Q: What does r2SCAN+rVV10 give for a P atom (bonded to 4 W of the surface) of reacted PCl3 (split into P (on W) and 3 × Cl (on W)) on adsorbate-free W (110) facet (at a coverage of 0.88/nm²) (remark: other products may be lower)?
A: The shortest adsorbate–surface P–W distance is 2.39 angstrom, the longest P–W bond length to the surface is 2.78 angstrom and the height h above the top non-H atom of the adsorbate-free slab is 1.7 angstrom.